According to LC-ωPBE-D3(BJ)/SMD//B3LYP-D4, Ge–Ge bond rupture on HF<sub>2</sub>⁻ attack in aqueous medium (germanium represented by the cluster Ge(OH)<sub>2</sub>F–GeH<sub>3</sub>) (3 additional explicit H₂O, etchant at 1 mol L⁻¹, associative reaction path) (remark: this method missed its lab check; B3LYP-D4 and ωB97M-V disagree, so the saddle may be misplaced; ωB97M-V's barriers for Ge and SiGe are far above those from measured etch rates) has a Δ‡G at 25 °C (greatest increase from the reactants or any preceding local minimum) of 155.5 kJ mol⁻¹ and a log10 of the Eyring rate constant per bond (s⁻¹) at 25 °C and 1 M etchant of -14.5.
According to r2SCAN-D4/SMD//B3LYP-D4, the Si–C cleavage reaction Si(OSiH<sub>3</sub>)(OH)<sub>2</sub>–CH<sub>3</sub> + 2 HF in water (cluster model of low-k OSG) (microsolvated by 3 additional H2O, c(preassociated etchant) = 1 mol/L, competing associative path, not the lowest path found) (remark: this method missed its lab check) has a Δ‡G at 25 °C (greatest increase from the reactants or any preceding local minimum) of 152.1 kJ mol⁻¹.
At the PBE0-D3(BJ)/SMD//B3LYP-D4 level, the aqueous cleavage of the Si-Ge bond of SiH2(GeH3)-GeH3 (a cluster model of SiGe) by F⁻ (6 further explicit waters, etchant at 1 mol/L, associative path) (remark: this method missed its lab check; ωB97M-V's barriers for Ge and SiGe are far above those from measured etch rates) shows a Δ‡G at 25 °C (greatest increase from the reactants or any preceding local minimum) of 84.8 kJ mol⁻¹ and a log10 of the Eyring rate constant per bond (s⁻¹) at 25 °C and 1 M etchant of -2.1.
At the ωB97M-V/C-PCM//B3LYP-D4 level, the aqueous cleavage of the Ga-O bond of Ga(OH)2(H2O)-OSn(OH)3 (a cluster model of an oxide of In, Ga, Zn or Sn, such as IGZO or ITO) by water (3 further explicit waters, in pure water, hydrolysis) (remark: this method missed its lab check; the metal has fewer neighbors than in many solids, so may react far more easily than its film; the metal may hold too few waters; ωB97M-V's barriers on metals are below measured ones; forms with a further bridge, which can be much lower, were left out) shows a Δ‡G at 25 °C (greatest increase from the reactants or any preceding local minimum) of 33.0 kJ mol⁻¹ and a per-bond log10 TST rate (rate in s⁻¹) in water alone at T = 25 °C of 7.0.
At the PBE0-D3(BJ)/SMD//B3LYP-D4 level, the aqueous cleavage of the Si-N bond of SiF3-NHSi(OH)3 (a cluster model of silicon nitride) by acid hydrolysis with H3O⁺ (3 further explicit waters, etchant at 1 mol/L, associative path) (remark: this method missed its lab check; ωB97M-V's Si-N barriers are far below those from measured etch rates) shows a Δ‡G at 25 °C (greatest increase from the reactants or any preceding local minimum) of 53.5 kJ mol⁻¹ and a log10 of the Eyring rate constant per bond (s⁻¹) at 25 °C and 1 M etchant of 3.4.
At the LC-ωPBE-D3(BJ)/SMD//B3LYP-D4 level, the aqueous-phase reaction of the OH⁻ anion with the cyclic silicon nitride cluster Si(NH<sub>2</sub>)<sub>2</sub>NH(SiH<sub>2</sub>NH)<sub>3</sub> that breaks the Si–N bond of Si(NH<sub>2</sub>)<sub>2</sub>-NH (3 additional explicit H₂O, etchant at 1 mol L⁻¹, associative reaction path) (remark: this method missed its lab check; ωB97M-V's Si-N barriers are far below those from measured etch rates) shows a Δ‡G at 25 °C (greatest increase from the reactants or any preceding local minimum) of 71.5 kJ mol⁻¹ and a log10 of the Eyring rate constant per bond (s⁻¹) at 25 °C and 1 M etchant of 0.3.
At the r2SCAN-D4/SMD//B3LYP-D4 level, the aqueous cleavage of the Si-N bond of Si(NH2)3-N(SiH3)2 (a cluster model of silicon nitride) by water (helped by H3PO4) (3 further explicit waters, etchant at 1 mol/L, an alternative to the lowest path found, associative path) (remark: this method missed its lab check; ωB97M-V's Si-N barriers are far below those from measured etch rates) shows a Δ‡G at 25 °C (greatest increase from the reactants or any preceding local minimum) of 60.4 kJ mol⁻¹.
At the ωB97M-V/SMD//B3LYP-D4 level, aqueous-phase Si–Cl bond breaking induced by the HF<sub>2</sub>⁻ ion in Si(SiH<sub>3</sub>)<sub>3</sub>–Cl (model cluster for halogen-etched silicon) (6 additional explicit H₂O, etchant at 1 mol L⁻¹, associative reaction path) (remark: this method missed its lab check; rough, as its top isn't a saddle) shows a Δ‡G at 25 °C (greatest increase from the reactants or any preceding local minimum) of 44.8 kJ mol⁻¹, a log10 of the Eyring rate constant per bond (s⁻¹) at 25 °C and 1 M etchant of 4.9 and a per-bond log_10(k<sub>TST</sub>/L mol⁻¹ s⁻¹) at 25 °C in the dilute limit of 4.9.
At the PBE0-D3(BJ)/SMD//B3LYP-D4 level, the scission of the B–O bond in the borosilicate glass model cluster B(OH)<sub>2</sub>-OSi(OH)<sub>3</sub> by aqueous HF<sub>2</sub>⁻ (no additional explicit waters, 1 M etchant, associative pathway) (remark: this method missed its lab check; with so few waters the barrier may be far off) shows a Δ‡G at 25 °C (greatest increase from the reactants or any preceding local minimum) of 60.4 kJ mol⁻¹ and a log10 of the Eyring rate constant per bond (s⁻¹) at 25 °C and 1 M etchant of 2.2.
At the DLPNO-CCSD(T)/CBS//B3LYP-D4 plus ωB97M-V/SMD solvation level, the aqueous cleavage of the Si-N bond of SiF3-N(CH3)2 (a cluster model of SiCN) by acid hydrolysis with H3O⁺ (3 further explicit waters, etchant at 1 mol/L, an alternative to the lowest path found, associative path) (remark: this method missed its lab check; ωB97M-V's Si-N barriers are far below those from measured etch rates) shows a Δ‡G at 25 °C (greatest increase from the reactants or any preceding local minimum) of 58.8 kJ mol⁻¹.
At the PBE0-D3(BJ)/SMD//B3LYP-D4 level, the aqueous cleavage of the Si-O bond of SiF3-OH by H2PO4⁻ (3 further explicit waters, etchant at 1 mol/L, associative path) (remark: this method missed its lab check) shows a Δ‡G at 25 °C (greatest increase from the reactants or any preceding local minimum) of 43.1 kJ mol⁻¹ and a log10 of the Eyring rate constant per bond (s⁻¹) at 25 °C and 1 M etchant of 5.2.
At the r2SCAN-D4/SMD//B3LYP-D4 level, the aqueous cleavage of the Hf-O bond of HfF3-OHf(OH)3 (a cluster model of HfO2) by H3PO4 (3 further explicit waters, etchant at 1 mol/L, an alternative to the lowest path found, a path on which the metal first binds the new group) (remark: this method missed its lab check; the metal has fewer neighbors than in many solids, so may react far more easily than its film; the metal may hold too few waters; ωB97M-V's barriers on metals are below measured ones; forms with a further bridge, which can be much lower, were left out) shows a Δ‡G at 25 °C (greatest increase from the reactants or any preceding local minimum) of 46.5 kJ mol⁻¹.
According to DLPNO-CCSD(T)/CBS//B3LYP-D4 plus ωB97M-V/SMD solvation, the reaction of SiH<sub>3</sub>-OH with OH⁻ in water that cleaves its Si-O bond (3 additional explicit H₂O, etchant at 1 mol L⁻¹, associative reaction path) (remark: this method missed its lab check) has a Δ‡G at 25 °C (greatest increase from the reactants or any preceding local minimum) of 55.4 kJ mol⁻¹ and a log10 of the Eyring rate constant per bond (s⁻¹) at 25 °C and 1 M etchant of 3.1.
According to LC-ωPBE-D3(BJ)/SMD//B3LYP-D4, the breaking of the Zr-O bond in a cluster model of ZrO<sub>2</sub>, Zr(OH)F<sub>2</sub>-OZr(OH)<sub>3</sub>, on reaction with HF<sub>2</sub>⁻ in the aqueous phase (pathway other than the lowest located, new ligand first coordinates at the metal center, 3 additional waters treated explicitly, 1 molar etchant) (remark: this method missed its lab check; the metal has fewer neighbors than in many solids, so may react far more easily than its film; the metal may hold too few waters; ωB97M-V's barriers on metals are below measured ones; forms with a further bridge, which can be much lower, were left out) has a Δ‡G at 25 °C (greatest increase from the reactants or any preceding local minimum) of 48.2 kJ mol⁻¹.
At the r2SCAN-D4/SMD//B3LYP-D4 level, the reaction of Si(OH)<sub>3</sub>-OH with OH⁻ in water that cleaves its Si-O bond (+1 explicit H2O, [etchant] = 1 M, associative route) (remark: this method missed its lab check; with so few waters the barrier may be far off) shows a Δ‡G at 25 °C (greatest increase from the reactants or any preceding local minimum) of 49.1 kJ mol⁻¹ and a log10 of the Eyring rate constant per bond (s⁻¹) at 25 °C and 1 M etchant of 4.2.
At the PBE0-D3(BJ)/SMD//B3LYP-D4 level, the aqueous cleavage of the Zr-O bond of Zr(OH)3-OZr(OH)3 (a cluster model of ZrO2) by acid hydrolysis with H3O⁺ (3 further explicit waters, etchant at 1 mol/L, hydrolysis) (remark: this method missed its lab check; the metal has fewer neighbors than in many solids, so may react far more easily than its film; the metal may hold too few waters; ωB97M-V's barriers on metals are below measured ones; forms with a further bridge, which can be much lower, were left out) shows a Δ‡G at 25 °C (greatest increase from the reactants or any preceding local minimum) of 44.2 kJ mol⁻¹.
At the PBE0-D3(BJ)/SMD//B3LYP-D4 level, the aqueous-phase hydrolysis of the Ge-Si linkage by H<sub>3</sub>O⁺ in the GeH<sub>2</sub>(OH)-SiH<sub>3</sub> cluster representing SiGe (3 extra explicit H2O, [etchant] = 1 M, direct route, no adduct) (remark: this method missed its lab check; probably too high, as the hydronium must stay beside the bond; ωB97M-V's barriers for Ge and SiGe are far above those from measured etch rates) shows a Δ‡G at 25 °C (greatest increase from the reactants or any preceding local minimum) of 191.3 kJ mol⁻¹ and a log10 of the Eyring rate constant per bond (s⁻¹) at 25 °C and 1 M etchant of -20.7.
According to PBE0-D3(BJ)/SMD//B3LYP-D4, the cleavage of the Si–N bond of the silicon nitride cluster model Si(NH<sub>2</sub>)<sub>2</sub>(OH)-NHSiH<sub>3</sub> by HF in aqueous solution (no additional explicit waters, 1 M etchant, associative alternative to the lowest path found) (remark: this method missed its lab check; ωB97M-V's Si-N barriers are far below those from measured etch rates) has a Δ‡G at 25 °C (greatest increase from the reactants or any preceding local minimum) of 118.6 kJ mol⁻¹.
At the r2SCAN-D4/SMD//B3LYP-D4 level, the splitting of the SiH<sub>2</sub>-Si bond by HF at a (100)-type edge atom of a water-solvated ten-atom silicon cage with dangling bonds saturated by hydrogen (3 additional explicit H₂O, etchant at 1 mol L⁻¹, associative reaction path) (remark: this method missed its lab check; rough, as its top isn't a saddle) shows a Δ‡G at 25 °C (greatest increase from the reactants or any preceding local minimum) of 97.6 kJ mol⁻¹ and a log10 of the Eyring rate constant per bond (s⁻¹) at 25 °C and 1 M etchant of -4.3.
According to LC-ωPBE-D3(BJ)/SMD//B3LYP-D4, the aqueous cleavage of the Si-N bond of Si(NH<sub>2</sub>)(OH)<sub>2</sub>-N(SiH<sub>3</sub>)<sub>2</sub> (a cluster model of silicon nitride) by the HO<sub>2</sub>⁻ anion with its O-O bond intact (3 additional explicit H₂O, etchant at 1 mol L⁻¹, associative reaction path) (remark: this method missed its lab check; ωB97M-V's Si-N barriers are far below those from measured etch rates) has a Δ‡G at 25 °C (greatest increase from the reactants or any preceding local minimum) of 57.6 kJ mol⁻¹ and a log10 of the Eyring rate constant per bond (s⁻¹) at 25 °C and 1 M etchant of 2.7.
According to PBE0-D3(BJ)/SMD//B3LYP-D4, the acid hydrolysis of the Si–Si bond in the silicon cluster model SiF<sub>3</sub>-SiH<sub>3</sub> by H<sub>3</sub>O⁺ in aqueous solution (3 additional explicit H₂O, etchant at 1 mol L⁻¹, associative reaction path) (remark: this method missed its lab check; probably too high, as the hydronium must stay beside the bond) has a Δ‡G at 25 °C (greatest increase from the reactants or any preceding local minimum) of 167.7 kJ mol⁻¹ and a log10 of the Eyring rate constant per bond (s⁻¹) at 25 °C and 1 M etchant of -16.6.
At the ωB97M-V/C-PCM//B3LYP-D4 level, the aqueous cleavage of the Si-N bond of Si(NH<sub>2</sub>)(OH)<sub>2</sub>-NHSiH<sub>3</sub> (a cluster model of silicon nitride) by the HO<sub>2</sub>⁻ anion with its O-O bond intact (3 additional explicit H₂O, etchant at 1 mol L⁻¹, associative reaction path) (remark: this method missed its lab check; a deeper minimum may come first, from which it would be higher; ωB97M-V's Si-N barriers are far below those from measured etch rates) shows a Δ‡G at 25 °C (greatest increase from the reactants or any preceding local minimum) of 43.1 kJ mol⁻¹ and a log10 of the Eyring rate constant per bond (s⁻¹) at 25 °C and 1 M etchant of 5.2.
At the PBE0-D3(BJ)/SMD//B3LYP-D4 level, the aqueous cleavage of the In-N bond of [In(OH)3-NH2]⁻ (a cluster model of InN in an alkali) by HF2⁻ (3 further explicit waters, etchant at 1 mol/L, an alternative to the lowest path found, a path on which the metal first binds the new group) (remark: this method missed its lab check; continuum solvation is poor at so high a charge; the metal has fewer neighbors than in many solids, so may react far more easily than its film; the metal may hold too few waters; ωB97M-V's barriers on metals are below measured ones) shows a Δ‡G at 25 °C (greatest increase from the reactants or any preceding local minimum) of 39.4 kJ mol⁻¹.
At the PBE0-D3(BJ)/SMD//B3LYP-D4 level, the Si–N bond-breaking reaction between H<sub>2</sub>PO<sub>4</sub>⁻ and a cluster mimicking silicon nitride (Si(NHSiH<sub>3</sub>)(NH<sub>2</sub>)<sub>2</sub>-NH<sub>2</sub>) under aqueous conditions (microsolvated by 3 extra waters, 1 mol/L etchant, associative route, not the most favorable path found) (remark: this method missed its lab check; ωB97M-V's Si-N barriers are far below those from measured etch rates) shows a Δ‡G at 25 °C (greatest increase from the reactants or any preceding local minimum) of 29.2 kJ mol⁻¹.
At the ωB97M-V/C-PCM//B3LYP-D4 level, the aqueous Si-Si bond oxidation reaction Si(SiH<sub>3</sub>)(OH)<sub>2</sub>-SiH<sub>3</sub> + H<sub>2</sub>O<sub>2</sub> (cluster model of silicon) (stepwise oxidative pathway, 1 M etchant, 2 added explicit waters) (remark: this method missed its lab check) shows a Δ‡G at 25 °C (greatest increase from the reactants or any preceding local minimum) of 90.8 kJ mol⁻¹ and a log10 of the Eyring rate constant per bond (s⁻¹) at 25 °C and 1 M etchant of -3.1.
According to ωB97M-V/SMD//B3LYP-D4, the cleavage of the Si–H bond in Si(SiH<sub>3</sub>)F<sub>2</sub>-H (Si cluster model) by aqueous NH<sub>2</sub>O⁻ (microsolvated by 3 extra waters, 1 mol/L etchant, associative route, not the most favorable path found) (remark: this method missed its lab check; rough, as a constrained structure stands in for a saddle) has a Δ‡G at 25 °C (greatest increase from the reactants or any preceding local minimum) of 59.5 kJ mol⁻¹.
At the r2SCAN-D4/SMD//B3LYP-D4 level, aqueous Si-Si bond oxidation with H<sub>2</sub>O<sub>2</sub> as the oxidant in the Si(OH)<sub>3</sub>-Si(SiH<sub>3</sub>)(GeH<sub>3</sub>)<sub>2</sub> cluster used to model SiGe (stepwise oxidative pathway, 1 M etchant, 3 added explicit waters) (remark: this method missed its lab check) shows a Δ‡G at 25 °C (greatest increase from the reactants or any preceding local minimum) of 55.5 kJ mol⁻¹ and a log10 of the Eyring rate constant per bond (s⁻¹) at 25 °C and 1 M etchant of 3.1.
According to PBE0-D3(BJ)/SMD//B3LYP-D4, the aqueous cleavage of the Si-As bond of SiH2(OH)-AsH2 (a cluster model of arsenic-doped silicon) by water (helped by NH3) (3 further explicit waters, etchant at 1 mol/L, an alternative to the lowest path found, associative path) (remark: this method missed its lab check) has a Δ‡G at 25 °C (greatest increase from the reactants or any preceding local minimum) of 53.9 kJ mol⁻¹.
According to ωB97M-V/SMD//B3LYP-D4, the InCl<sub>2</sub>(H<sub>2</sub>O)-AsH<sub>2</sub> + Br<sub>2</sub> reaction in water (In–As bond oxidation, cluster model of InAs) (pathway other than the lowest located, oxidation via two or more elementary steps, 3 additional waters treated explicitly, 1 molar etchant) (remark: this method missed its lab check; rough, as a constrained structure stands in for a saddle; the metal has fewer neighbors than in many solids, so may react far more easily than its film; the metal may hold too few waters; ωB97M-V's barriers on metals are below measured ones) has a Δ‡G at 25 °C (greatest increase from the reactants or any preceding local minimum) of 15.8 kJ mol⁻¹.
According to ωB97M-V/SMD//B3LYP-D4, the aqueous oxidation of the Si-Si bond of SiF3-SiH2PH2 (a cluster model of phosphorus-doped silicon) by H2O2 (stepwise oxidative pathway, 1 M etchant, 3 added explicit waters) (remark: this method missed its lab check) has a Δ‡G at 25 °C (greatest increase from the reactants or any preceding local minimum) of 60.4 kJ mol⁻¹, a log10 of the Eyring rate constant per bond (s⁻¹) at 25 °C and 1 M etchant of 2.2 and a per-bond log_10(k<sub>TST</sub>/L mol⁻¹ s⁻¹) at 25 °C in the dilute limit of 2.2.
At the ωB97M-V/SMD//B3LYP-D4 level, the aqueous cleavage of the Si-N bond of Si(NH2)(OH)2-N(SiH3)2 (a cluster model of silicon nitride) by H2F3⁻ (3 further explicit waters, etchant at 1 mol/L, an alternative to the lowest path found, associative path) (remark: this method missed its lab check; ωB97M-V's Si-N barriers are far below those from measured etch rates) shows a Δ‡G at 25 °C (greatest increase from the reactants or any preceding local minimum) of 32.5 kJ mol⁻¹.
According to ωB97M-V/C-PCM//B3LYP-D4, the Si–N bond-breaking reaction between OH⁻ and a cluster mimicking silicon nitride (Si(OH)<sub>3</sub>-NHSiH<sub>3</sub>) under aqueous conditions (microsolvated by 2 extra waters, 1 mol/L etchant, associative route, not the most favorable path found) (remark: this method missed its lab check; ωB97M-V's Si-N barriers are far below those from measured etch rates) has a Δ‡G at 25 °C (greatest increase from the reactants or any preceding local minimum) of 60.8 kJ mol⁻¹.